First-principles data

hydroxylated monoclinic HfO2(-111), with 2.3 terminal OH and 2.3 bridging OH per nm², surface O atom (bonded to 3 Hf, and to Hf of the adsorbate; 1.5 Å below the adsorbate-free surface's top heavy atom) beside the adsorbed product of the step O-H* + HfCl4 → O-HfCl3* + HCl, coverage 0.76 per nm²; HSE06 ΔSCF on r2SCAN+rVV10 geometries (remark: its lab check passed, but had no case like this; the product may have lower forms); core-level O 1s binding energy (from the vacuum level of the adsorbate-free surface, calibrated to one measured line) 535.18 eV; core-level O 1s binding-energy shift (relative to the substrate's own line) -0.02 eV
rutile tin dioxide in No. 136, Ni-on-Sn substitution, charge 0, atom: O with 1 Ni at 1.93 Å and 2 Sn at 2.08 to 2.09 Å, 1.9 Å from the defect; PBEsol ΔSCF on r2SCAN geometries (remark: such values missed their lab check; less sure, as charge may have moved towards the hole); core-level O 1s binding-energy shift (relative to the perfect crystal) -0.31 eV
Al8Mo3 in No. 12, Al interstitial, cell with β = 101°; r2SCAN + dilute-defect thermodynamics (remark: not checked against measurements; a host atom left its site as it relaxed; may not be converged with the cell's size); effective formation energy at low temperature (stoichiometric crystal) 3.91 eV
surface step cyclo[C(CH2CH3)(SiH2)CHCHCHCH]* → cyclo[C(CH2CH3)(SiH)CHCHCHCH]* + H* on the Ru/Si-terminated CsCl-type RuSi(110) surface; rev-vdW-DF2; Si-H distance in the transition state (breaking bond) 3.40 Å; magnitude of the transition state's imaginary frequency (rigid slab) 489 cm-1; net Bader charge on the adsorbate in the transition state -0.14 e; zero-point correction to the forward barrier -0.09 eV
the reaction CH3CHCH2* → CH3CHCH* + H* on Mo/Si-terminated tetragonal MoSi2(110); harmonic transition-state theory on r2SCAN+rVV10//rev-vdW-DF2 (remark: the same calculation in rev-vdW-DF2 missed its lab check on barriers); log10 of the forward rate constant in s⁻¹ (200 °C) 7.4; log10 of the forward rate constant in s⁻¹ (300 °C) 8.4; log10 of the forward rate constant in s⁻¹ (400 °C) 9.2; log10 of the backward rate constant in s⁻¹ (300 °C, per site at unit coverages) 9.8; log10 of the reaction probability per collision from the gas (300 °C) 0.0
reaction Mo(CH3C(CH2)(CH3)N)((CH3)3CN)* → Mo((CH3)3CN)* + CH3C(CH2)(CH3)N* on Mo/N-terminated β-Mo2N(001); rev-vdW-DF2 (remark: this method puts whole depositions too far uphill; the program warned about an electronic state); reaction energy (each species adsorbed separately) 1.12 eV
Ge(110) with 100% of its topmost atoms present as Ge–H (one H each), band of the bend of GeH bonded to three Ge (24 modes per cell), 1.4 nm² cell; r2SCAN+rVV10; harmonic wavenumber of the band's lowest mode 553 cm-1; harmonic wavenumber of the band's highest mode 590 cm-1
a-InGaZnO4 at a low density of 5.53 g/cm³, Zn atom (bonded to 4 O; 3.31 Å from the defect) at an O vacancy holding one H (charge +1; as H on metal; the missing O was bonded to 3 In and 1 Zn; nearest metals In at 1.8 Å, In at 2.5 Å, In at 2.8 Å, In at 2.9 Å and Zn at 3.0 Å); HSE06 on r2SCAN geometries (remark: such values missed their lab check; a learned potential made the glass); quadrupole coupling C_Q of ⁶⁷Zn -26.4 MHz